Computed values

We ran the bands' velocities (r²SCAN, with PBEsol's spin-orbit correction) on HfCuGe2 [P4/nmm, #129] and found that its plasma energy in r2SCAN, with any correction for spin-orbit coupling is 4.82 eV.

When TiV3 [Fm-3m] is calculated with r2SCAN, the root-mean-square Fermi velocity is 3.20 10⁵ m/s, the plasma frequency along a is 4.69 eV, the plasma frequency along b is 4.69 eV and the plasma frequency along c is 4.69 eV.